{"compound": "a-Sr0.7Al0.3O0.84N0.21/4H-SiC", "method": "r2SCAN meta-GGA", "remark": "a learned potential made the glass", "dielectric layer mass density [g cm⁻³]": 4.098, "insulator's high-frequency relative permittivity ε∞": 3.549}
{"compound": "a-Ca0.7Si0.3O1.11N0.12/InP", "method": "r2SCAN meta-GGA", "remark": "a learned potential made the glass; this method failed its lab check", "dielectric layer mass density [g cm⁻³]": 2.820, "insulator's high-frequency relative permittivity ε∞": 2.977}
{"compound": "a-Sc0.7Sn0.3O1.65/Si", "method": "r2SCAN meta-GGA", "remark": "a learned potential made the glass; this method failed its lab check", "dielectric layer mass density [g cm⁻³]": 4.600, "insulator's high-frequency relative permittivity ε∞": 4.070}
{"compound": "a-Al0.9Si0.1O1.55/GaAs", "method": "r2SCAN meta-GGA", "remark": "a learned potential made the glass; this method failed its lab check", "dielectric layer mass density [g cm⁻³]": 2.859, "insulator's high-frequency relative permittivity ε∞": 2.587}
{"compound": "a-Al2Ba2O5/4H-SiC", "method": "r2SCAN meta-GGA", "remark": "a learned potential made the glass", "dielectric layer mass density [g cm⁻³]": 4.263, "insulator's high-frequency relative permittivity ε∞": 2.956}
{"compound": "a-Ti0.8Si0.2O2/4H-SiC", "method": "r2SCAN meta-GGA", "remark": "a learned potential made the glass", "dielectric layer mass density [g cm⁻³]": 2.712, "insulator's high-frequency relative permittivity ε∞": 3.551}
{"compound": "a-Sc0.6Al0.4O1.5/4H-SiC", "method": "r2SCAN meta-GGA", "remark": "a learned potential made the glass", "dielectric layer mass density [g cm⁻³]": 3.443, "insulator's high-frequency relative permittivity ε∞": 3.622}
{"compound": "a-Al0.9Nb0.1O1.6/4H-SiC", "method": "r2SCAN meta-GGA", "remark": "a learned potential made the glass", "dielectric layer mass density [g cm⁻³]": 3.175, "insulator's high-frequency relative permittivity ε∞": 2.882}